Computed values

## Mg2CdSc6In3 (C2/m, No. 12)
PBEsol results
formation energy: -0.35 eV atom⁻¹

## WMoCrC3 (P-6), Ni substituting for Cr, 1 in 6
r²SCAN results
remark: doubtful
substitutional energy: 2.58 eV

## Co2Ge3 (C2/c, No. 15), (010)-oriented surface, 9.9 Å thick film
MACE-MPA-0 (machine-learned potential) results
E_surf: 1.06 J m-2

## stannite CCdTS, Mn_Sn defect, substituted fraction x = 1/4
r²SCAN results
lattice parameter a: 5.564 Å
unit-cell edge length c: 10.79 Å
⟨dNN⟩ (dopant site, 4-fold coordination): 2.325 Å
volumetric strain based on volume per atom: -1.546 %

## SrCo2Ga2 (I4/mmm, No. 139), (100)-oriented surface, 4.1 Å thick film
LDA results
remark: doubtful: it includes the strain energy of another functional's geometry
E_surf: 1.37 J m-2

## YZrSe3 (P21/m, No. 11)
v2-sregTM results
density of states N(E) averaged over approximately EF ± 0.2 eV: 0.588 states/eV per atom

## Sr4YSe5 (I4/m, No. 87), neutral Va_Se defect (next to 4 Sr and 2 Y), 30-site supercell
mBEEF results
density of states N(E) averaged over approximately EF ± 0.4 eV: 0.339 states/eV per atom

## ScHfN2 (R-3m, No. 166)
HSE06 results
density of states N(E) averaged over approximately EF ± 0.2 eV: 0.191 states/eV per atom
⟨vF⟩: 10.03 10⁵ m/s

## NbCu2Zn3 (P4/mmm, No. 123), Li_Zn defect (14-fold site), substituted fraction x = 1/12
PBEsol results
remark: doubtful
substitutional energy: 0.04 eV

## CuInSn2 (P4/mmm, No. 123), neutral Sn_Cu defect, supercell size: 32 atoms, reference: pure elements
LDA results
remark: doubtful: it includes the strain energy of another functional's geometry
formation energy E_f: 0.49 eV

## CdHg2S2Se (Cmc21, No. 36), (010)-oriented surface, 10.9 Å thick film
r²SCAN results
conduction band minimum below the vacuum level: 4.82 eV

## K2HOBr (P21/m), (100) surface, 19.0 Å film
PBE0@PBE results
calculated band-gap energy: 5.70 eV

## Y3Ge4 (Cmcm, No. 63)
SG4 results
formation energy: -0.92 eV atom⁻¹

## α-zinc phosphide (P42/nmc, No. 137), Ag_Zn defect (site 3 of 3), substituted fraction x = 1/24
HSE06 results
calculated largest eigenvalue gap in the neighborhood of the Fermi level: 0.915 eV
calculated energy of the lowest unoccupied state relative to the highest occupied state: 0.000 eV
lab value: undoped Zn3P2 (P42/nmc): band gap = 1.5 eV (300 K, direct)

## HfNb2B4 (Immm, No. 71), (010)-oriented surface, 8.3 Å thick film
HSEsol results
calculated band-gap energy: 0.00 eV

## CoPt2Cu2 (R3m, No. 160)
HSE06 results
calculated band-gap energy: 0.00 eV

## ScHf2NiCu2Al3 (Amm2, No. 38)
r²SCAN results
formation energy: -0.54 eV atom⁻¹

## Bi6MoO12 (R-3, No. 148)
optB86b-vdW results
remark: doubtful: it includes the strain energy of another functional's geometry
formation energy: -1.57 eV atom⁻¹

## Pd8Zn2Sb (C2/m, No. 12), (110)-oriented surface, 3.9 Å thick film
r²SCAN results
average nearest-neighbour interatomic distance: 2.570 Å
geometric slab thickness excluding atomic radii: 3.142 Å
minimum nearest-neighbour distance: 2.538 Å

## Pt5S2Se3Te5 (P3m1)
OFR2 results
density of states N(E) averaged over approximately EF ± 0.4 eV: 0.331 states/eV per atom

## Zr3NbS8 (R-3m, No. 166), neutral S_i defect, 24-site supercell
rVV10 results
largest atomic shift in the host crystal: 0.811 Å

## Hf2ZrSnSe8 (P2/m, No. 10), Sb_Se defect (site 3 of 4), substituted fraction x = 1/16
r2SCAN+D3(BJ)-ATM results
substitutional energy: 1.85 eV

## HfTa3C4 (I4/mmm), V substituting for Ta (site 1 of 2), 1 in 12
r²SCAN results
lattice parameter a: 4.489 Å
unit-cell edge length c: 8.964 Å
⟨dNN⟩ (dopant site, 6-fold coordination): 2.225 Å
volumetric strain based on volume per atom: -0.873 %

## ordered Mg0.625Zn0.375 (P63/mcm, No. 193)
HSE12 results
density of states N(E) averaged over approximately EF ± 0.4 eV: 0.283 states/eV per atom